Relaxed structures from a DFT study of a regular Ge-Ge bond near the interface of nitrided GeO2 on Ge(001)

They can include metastable forms and reference structures, such as a clean host or a free molecule. Learned potentials proposed many of the starting structures, and made any amorphous part.

A periodic cell (Ge250H8N16O112, charge -2), relaxed in HSE06:
386
Lattice="11.3532 11.3532 0 -11.3532 11.3532 0 0.4159 -0.037 28.0251" pbc="T T T"
O 0.238 6.248 0.242
O -5.804 11.367 0.158
O -5.639 16.775 0.219
O 5.657 16.843 0.224
O 0.136 17.604 0.19
Ge -4.402 6.565 0.821
Ge -6.823 10.052 0.795
Ge -4.404 17.933 0.841
Ge 1.402 12.222 0.933
Ge -10.162 12.298 0.877
Ge 1.596 7.168 1.03
Ge -0.619 10.617 0.96
Ge -6.852 15.754 1.011
Ge 4.465 15.773 1.018
Ge 1.503 18.433 1.038
Ge -0.716 21.959 0.985
Ge -1.797 3.552 1.069
Ge -1.738 14.892 1.086
Ge -3.617 13.27 1.215
Ge 7.675 13.282 1.177
Ge 5.759 8.552 1.982
Ge 3.258 10.948 2.05
Ge -5.464 8.456 2.101
Ge 0.172 2.737 2.237
Ge 0.241 14.018 2.204
Ge -2.69 16.865 2.232
Ge -2.705 5.532 2.254
Ge 0.217 8.726 2.295
Ge -8.388 11.285 2.26
Ge -2.515 11.401 2.31
Ge 8.75 11.402 2.321
Ge 0.154 20.039 2.268
Ge 2.986 5.703 2.384
Ge -5.519 14.203 2.385
Ge 5.769 14.173 2.382
Ge 2.939 17.026 2.414
Ge -1.256 7.124 3.534
Ge 7.268 9.82 3.533
Ge -4.015 9.877 3.551
Ge 4.298 12.623 3.588
Ge -1.293 18.449 3.561
Ge 1.557 4.207 3.657
Ge -6.922 7.156 3.673
Ge 4.442 7.199 3.659
Ge 1.676 10.031 3.75
Ge -6.959 12.723 3.671
Ge 1.54 15.507 3.687
Ge -1.226 1.422 3.802
Ge -4.147 4.255 3.787
Ge -9.739 9.916 3.783
Ge -1.184 12.781 3.816
Ge -4.117 15.637 3.813
Ge 0.131 5.677 5.022
Ge -5.474 11.285 5.016
Ge 5.856 11.297 4.984
Ge 0.134 17.016 5.023
Ge -5.54 5.721 5.138
Ge 5.811 5.755 5.124
Ge -2.66 8.481 5.053
Ge 3.001 8.525 5.131
Ge 2.999 14.109 5.084
Ge -8.377 14.155 5.098
Ge -2.681 19.851 5.051
Ge -2.684 2.84 5.163
Ge -8.316 8.504 5.159
Ge -11.166 11.346 5.175
Ge 0.201 11.335 5.19
Ge -2.664 14.194 5.159
Ge -1.257 4.286 6.515
Ge -4.091 7.122 6.523
Ge 1.584 7.053 6.48
Ge -6.884 9.93 6.523
Ge -1.255 9.904 6.517
Ge 4.463 9.924 6.499
Ge -4.089 12.721 6.491
Ge 7.243 12.705 6.478
Ge -6.953 15.617 6.487
Ge -1.253 15.637 6.53
Ge 4.386 15.589 6.488
Ge 1.583 18.387 6.486
Ge -4.092 18.481 6.53
Ge -1.254 21.247 6.511
Ge -9.767 12.767 6.571
Ge 1.589 12.765 6.579
Ge 2.983 5.65 7.941
Ge -2.67 5.697 7.925
Ge 0.173 8.471 7.906
Ge -8.325 11.334 7.935
Ge -2.675 11.327 7.939
Ge 3.034 11.324 7.928
Ge 8.68 11.333 7.926
Ge -5.526 14.167 7.877
Ge 5.831 14.161 7.878
Ge 2.993 16.994 7.946
Ge -2.671 17.053 7.926
Ge 0.181 19.826 7.905
Ge 0.149 2.851 7.953
Ge -5.503 8.513 7.972
Ge 5.843 8.524 7.964
Ge 0.159 14.203 7.959
Ge -4.11 4.253 9.282
Ge -1.243 7.094 9.346
Ge -9.741 9.878 9.327
Ge 1.612 9.879 9.323
Ge -6.926 12.764 9.329
Ge 4.426 12.756 9.326
Ge -4.109 15.609 9.284
Ge -1.241 18.447 9.345
Ge -1.274 1.417 9.37
Ge 1.578 4.241 9.376
Ge -6.942 7.074 9.374
Ge 4.411 7.078 9.368
Ge -4.08 9.933 9.373
Ge 7.276 9.933 9.364
Ge -1.271 12.772 9.373
Ge 1.579 15.594 9.384
Ge 0.184 11.293 10.725
Ge 5.844 11.36 10.748
Ge 0.183 22.649 10.725
Ge -2.722 2.889 10.754
Ge 0.168 5.686 10.77
Ge -2.659 8.502 10.765
Ge 3 8.491 10.821
Ge -5.514 11.36 10.752
Ge 3.011 14.146 10.76
Ge -8.347 14.15 10.76
Ge -2.723 14.242 10.755
Ge -5.501 16.992 10.758
Ge 0.168 17.042 10.773
Ge 5.855 16.989 10.761
Ge 3.003 19.844 10.825
Ge -2.658 19.86 10.76
Ge -9.741 12.683 12.149
Ge 1.613 12.682 12.149
Ge -1.301 4.327 12.168
Ge -4.069 7.073 12.168
Ge 1.569 7.058 12.246
Ge -6.881 9.933 12.199
Ge -1.224 9.894 12.175
Ge 4.473 9.931 12.195
Ge -4.167 12.835 12.158
Ge 7.186 12.835 12.157
Ge -6.917 15.555 12.168
Ge 4.437 15.552 12.17
Ge -1.303 15.681 12.169
Ge -4.069 18.428 12.163
Ge 1.567 18.412 12.248
Ge -1.225 21.247 12.175
Ge 0.113 2.788 13.412
Ge -2.687 11.409 13.438
Ge 8.664 11.409 13.437
Ge 0.114 14.141 13.411
Ge 3.039 5.587 13.593
Ge -5.456 8.483 13.603
Ge 5.896 8.481 13.603
Ge -8.282 11.331 13.639
Ge 3.073 11.33 13.638
Ge 3.035 16.937 13.591
Ge -2.67 5.76 13.688
Ge 0.117 8.454 13.682
Ge -5.594 14.158 13.7
Ge 5.762 14.158 13.703
Ge -2.673 17.115 13.686
Ge 0.116 19.808 13.683
Ge 1.524 4.094 14.848
Ge -4.019 10.025 14.904
Ge 7.334 10.022 14.903
Ge -1.31 12.808 14.859
Ge 10.04 12.809 14.858
Ge 1.524 15.443 14.853
Ge 4.467 7.037 14.993
Ge 1.637 9.882 14.979
Ge -4.084 15.594 14.993
Ge 7.275 15.593 14.995
Ge 4.463 18.39 14.983
Ge 1.636 21.237 14.979
Ge -6.988 12.729 15.237
Ge 4.368 12.727 15.239
Ge -1.373 7.21 15.289
Ge -1.373 18.559 15.288
Ge 0.198 0.077 16.149
Ge 0.338 5.69 16.229
Ge 0.203 11.43 16.153
Ge 0.338 17.042 16.233
Ge -2.629 2.868 16.344
Ge 2.754 8.128 16.33
Ge -2.63 14.224 16.338
Ge 2.754 19.482 16.323
Ge -5.333 5.793 16.401
Ge 6.02 5.785 16.416
Ge 2.502 2.544 16.507
Ge -2.322 9.272 16.516
Ge 9.033 9.266 16.512
Ge -5.386 11.283 16.483
Ge 5.968 11.279 16.485
Ge 2.506 13.894 16.514
O 1.668 6.778 16.564
O 1.667 18.134 16.555
O -4.138 7.027 16.914
O 7.236 6.996 16.934
N 1.219 1.311 17.179
H -1.702 3.716 17.209
N -0.905 10.302 17.174
N 10.448 10.299 17.171
N 1.228 12.656 17.188
H -1.705 15.074 17.204
O -6.375 10.189 17.476
O 4.975 10.198 17.486
O 0.181 4.75 17.755
Ge -4.12 12.95 17.768
Ge 7.233 12.945 17.771
O 0.191 16.115 17.765
O 5.357 16.604 17.946
N 2.941 3.605 18.007
O 5.352 5.241 17.96
O 3.173 8.256 18.03
O -5.653 13.827 18.045
O 5.697 13.829 18.018
N 2.948 14.961 18.01
O 3.176 19.601 18.023
N -3.277 9.386 18.132
N 8.077 9.378 18.124
Ge -4.045 7.78 18.507
Ge 7.314 7.774 18.516
Ge -6.677 15.117 18.596
Ge 4.688 15.125 18.584
Ge -6.819 9.038 18.711
Ge 4.534 9.043 18.719
Ge 1.536 4.448 18.842
Ge -0.274 9.62 18.774
O 1.352 10.244 18.802
O -9.999 10.252 18.791
Ge -9.819 11.995 18.828
Ge 1.534 11.988 18.84
Ge 1.547 15.809 18.849
Ge -0.271 20.977 18.771
O -0.191 7.881 18.864
O -0.158 19.242 18.876
O -5.63 7.869 19.177
O 5.718 7.862 19.163
O -8.165 12.294 19.264
O 3.179 12.296 19.3
N -3.17 12.487 19.315
N 8.169 12.475 19.326
O -3.025 6.823 19.499
Ge -2.936 10.631 19.496
Ge 8.411 10.618 19.492
O -3.016 18.202 19.536
O 1.841 5.995 19.577
O 1.878 17.351 19.588
O -2.855 4.013 19.828
O -2.816 15.379 19.812
O -1.327 10.209 20.047
O 10.024 10.21 20.042
O 0.416 0.966 20.116
Ge 0.435 6.864 20.149
O 0.409 12.316 20.121
O 0.96 3.585 20.233
O -7.233 9.717 20.246
O 0.961 14.936 20.228
Ge 0.491 18.244 20.167
O 4.121 9.721 20.257
O -6.56 15.126 20.342
O 4.842 15.144 20.324
Ge -2.533 5.574 20.571
O 7.213 10.094 20.627
Ge -7.464 11.376 20.579
Ge 3.892 11.377 20.608
Ge -2.912 13.805 20.623
Ge 8.434 13.788 20.637
Ge -2.477 16.934 20.566
O -4.129 10.151 20.652
O -0.821 5.815 20.782
O -5.982 12.233 20.826
O 5.376 12.239 20.835
O -0.768 17.191 20.781
Ge 0.272 2.324 21.181
Ge 0.272 13.679 21.182
O 1.048 7.837 21.434
Ge -5.981 13.876 21.425
Ge 5.381 13.889 21.421
O 1.115 19.242 21.434
O -1.431 2.391 21.576
O -1.433 13.746 21.575
O -4.268 14.027 21.753
O 7.09 14.02 21.777
O -8.498 11.457 21.959
O 2.888 11.461 22.013
O -3.384 5.689 22.098
O -3.286 17.013 22.11
Ge -4.01 9.999 22.383
Ge 7.335 9.972 22.362
O -3.13 8.489 22.526
O 8.234 8.476 22.554
O 1.221 2.247 22.66
O 1.22 13.603 22.657
O -7.165 13.898 22.73
O 4.172 13.965 22.693
O 5.74 7.224 22.856
O 8.368 11.288 22.93
O -5.624 7.346 23.012
H -5.385 10.048 23.003
H 5.966 10.002 22.998
O -2.958 11.259 23.027
Ge -8.574 12.862 22.994
Ge 2.792 12.902 23
Ge -3.889 18.356 23.048
Ge -3.898 7.04 23.077
Ge 1.468 7.39 23.059
Ge 1.478 18.861 23.091
O 1.503 5.619 23.289
O 1.582 17.091 23.286
O 3.065 8.004 23.38
O 3.055 19.511 23.488
O 0.222 8.276 23.913
O 0.175 19.741 23.874
Ge 4.468 7.196 24.054
Ge -6.897 7.379 24.2
O 4.129 5.495 24.323
O -8.392 12.178 24.572
O 3.026 12.345 24.614
O 4.131 17.055 24.571
Ge 2.481 5.067 24.677
O -3.522 6.899 24.746
Ge 8.572 11.501 24.66
Ge 2.46 16.578 24.747
O -3.6 18.186 24.733
Ge -2.69 11.38 24.755
O -1.911 12.893 25.141
O 9.409 12.983 25.06
Ge -0.157 9.377 25.209
O -1.822 9.926 25.219
O 9.351 10 25.169
O 0.685 10.901 25.235
Ge -0.344 20.782 25.175
O 0.449 22.346 25.225
O 2.603 3.417 25.253
O 6.913 11.575 25.263
O 2.505 14.937 25.309
H -4.184 15.407 25.269
H 7.136 15.512 25.428
O 4.914 7.918 25.545
O -4.319 11.308 25.45
N -3.234 4.255 25.647
N -3.228 15.528 25.573
O -6.474 8.233 25.669
O -1.012 17.234 25.684
O -0.963 5.904 25.773
Ge -9.32 11.378 25.819
O 1.76 17.771 25.807
Ge -2.705 5.942 25.933
O 1.861 6.183 25.852
Ge 2.247 11.373 25.858
Ge -2.756 17.227 25.901
O 3.05 9.885 26.138
O 5.062 13.628 26.087
O -8.751 9.783 26.191
O -6.32 13.214 26.162
Ge -2.438 14.099 26.33
Ge 8.912 14.133 26.315
Ge 0.365 6.645 26.605
O 0.137 8.386 26.62
Ge 6.273 12.484 26.649
Ge -7.904 13.898 26.577
Ge 3.399 14.02 26.574
Ge 0.224 18.054 26.569
O -0.118 19.775 26.59
Ge -4.965 12.27 26.775
Ge 4.204 8.788 26.941
Ge -7.477 8.868 26.974
N -9.094 12.595 27.154
N 2.315 12.643 27.163
O -1.111 3.365 27.307
O -1.137 14.758 27.308
O -3.057 6.864 27.382
N -3.585 13.217 27.427
N 7.755 13.222 27.381
O -3.023 18.111 27.381
H -0.834 10.273 27.634
H 10.495 10.308 27.624
O 3.76 3.694 27.848
O 3.104 7.697 27.81
Ge 6.335 9.741 27.805
O 5.566 11.452 27.853
O 3.657 15.153 27.888
O 3.119 18.926 27.878
